First-principles data

When the LiAsSe2(110) surface [C2/m] (16.2 Å thick film) is calculated with PBEsol, the average nearest-neighbour interatomic distance is 2.469 Å, the film thickness (nucleus to nucleus) is 13.92 Å and the minimum interatomic distance is 2.337 Å.

We ran PBEsol on a (001)-oriented film of iron monosilicide (FeSi) (thickness of about 9 Å, with substitution of the outermost Fe by Pd) (remark: doubtful) and found that its average nearest-neighbour interatomic distance is 2.296 Å, its vertical height h between the lowest and highest atoms is 7.787 Å and its distance from a substituted site to the nearest host atom in the film is 2.350 Å.